Computed values

We ran PBEsol on F migration in bulk Cu (remark: the same calculation in r2SCAN missed its lab check) and found that its migration energy of the F–vacancy pair on Cu sites is 1.06 eV and its migration energy of the F interstitial is 0.21 eV.

We ran r2SCAN on F diffusion along the coincidence interface of Cu(111) with bcc Ta(110) (coincidence lattice with 14:10 surface cells, θ = 10.2°, ε(Ta) = 3.1%, -2.7%) (remark: this method missed its lab check; an idealized interface) and found that its activation energy for migration of the F–vacancy pair on Cu sites along [-101] is 1.57 eV, its activation energy for migration of the F–vacancy pair on Cu sites along [1-21] is 1.57 eV, its energy barrier for interstitial fluorine migration parallel to [-101] is 1.33 eV and its energy barrier for interstitial fluorine migration parallel to [1-21] is 1.33 eV.